formula  system  method  remark  result
amorphous Si2N2O (1.7 NH2/nm², 3.4 OH/nm², 3.4 NH/nm²)  reaction O-H* + SiH4 → O-SiH3* + H2, 1.18 nm² surface unit cell  HSE06-D3(BJ)//r²SCAN+rVV10  not checked against measurements; its edge-sharing tetrahedra may be unusually reactive; one patch of a glass that a learned potential made; the gaseous product is hardly bound there; the slab has a lower form  ΔE_rxn (separated reactants → adsorbed products) -0.95 eV
elementary step CHCCHCCHCHO* + O* → CHCCHCCHCO* + OH* on Ru(0001)  -  rev-vdW-DF2  not checked against measurements  ΔEr (each adsorbed species calculated separately) 0.27 eV
OH-terminated amorphous SiO2 (4.1 OH/nm²)  reaction O-H* + O-Ru(EtCp)* → (O)2Ru* + EtCpH (later ligand exchange; following O-H* + Ru(EtCp)(dmpd) → O-Ru(EtCp)* + Hdmpd; the grafted Ru is bonded to one O and one OH of the surface; dmpd = 2,4-dimethylpentadienyl), surface cell area 1.45 nm²  ωB97M-V//r²SCAN+rVV10  not checked against measurements; one patch of a glass that a learned potential made  ΔE_rxn (separated products, best site found) 4.00 eV
reaction Ir(C2H4)2(Cp)* → Ir(C2H4)2* + (Cp)* on Al/Ir-terminated IrAl(110)  -  r²SCAN+rVV10//rev-vdW-DF2  this method puts whole depositions too far uphill  ΔEr (each adsorbed species calculated separately) -2.16 eV
bond scission of adsorbed MoCl4 that gives MoCl3* and Cl* on molybdenum (110)  -  rev-vdW-DF2  this method puts whole depositions too far uphill  ΔEr (each adsorbed species calculated separately) 0.23 eV
the reaction ZnCl* → Zn* + Cl* on Co(0001)  -  rev-vdW-DF2  this method puts whole depositions too far uphill  ΔEr (each adsorbed species calculated separately) -0.32 eV
the reaction AlH2F* → AlH2* + F* on Al-terminated Al3Ti(110)  -  RPBE//rev-vdW-DF2  this method puts whole depositions too far uphill  ΔEr (each adsorbed species calculated separately) 0.41 eV
Cl–H bond scission in adsorbed HCl on Ir(111) with a Cl precoverage of 6.8 × 10^14 cm⁻²  1.03 nm² surface supercell  rev-vdW-DF2  not checked against measurements; an adsorbed state may be short-lived  ΔEr (each adsorbed species calculated separately) -0.84 eV